Computed values

| compound | space group | case | functional | remark | result | experiment |
|---|---|---|---|---|---|---|
| (1 0 1) La1 Mn2 Si2 surface | #139 | 7.4 Å thin film | r2SCAN | - | net magnetization 1.08 μ_B/atom | - |
| brucite (H₂MgO₂) | - | - | PBE+D3(BJ) | - | static relative permittivity 7.9 | static permittivity = 8.9 (brucite) |
| Pt1 S1 Te1 | #156 | atomically thin sheet, 4 layers thick | PBE+D3(BJ) | doubtful | work function Φ 4.03 eV | - |
| C1 Ge1 Si2 | #156 | neutral C-on-Si antisite (3-fold site), supercell size: 36 atoms | rev-vdW-DF2 | - | N(E) within ~0.4 eV of EF 0.233 states/eV per atom | - |
| GaAlNP | P3m1 | (11-20) surface, 7.0 Å film | LDA | - | computed energy gap 1.02 eV | - |
| Al1 Sc1 Se3 | #156 | atomically thin sheet, 1 ML | rev-vdW-DF2 | - | computed Eg^dir 1.014 eV | - |
| HfZrO4 | - | (010) film, about 7 Å thick ({100} on the underlying tetragonal axes), with Se for the outermost O | PBEsol | - | conduction band minimum below the vacuum level 4.30 eV | - |
| spinel CdAl2O4 | Fd-3m | - | PBE+U | - | mean atomic volume 10.9 Å3/atom | - |
| rhombohedral MoS₂ | - | atomically thin sheet, 1 ML | rev-vdW-DF2 | - | electron band mass 0.46 m0 | - |
| ordered CdSe₀.₈Te₀.₂ | #8 | Bi replacing Cd (next to 4 Se), 1-in-15 replacement | PET-OMat-S (machine-learned potential) | - | energy of substitution 1.45 eV | - |
| (1 1 0) thortveitite-type Cd₂As₂O₇ surface | #12 | 16.7 Å thin film | HSE06@PBE | - | computed energy gap 3.35 eV | - |
| Cu3Sn | P63/mmc | (0001) surface, 8.4 Å film | PBEsol | doubtful: the k-mesh, or the interpolation on it, may be too coarse | work function Φ 4.62 eV | - |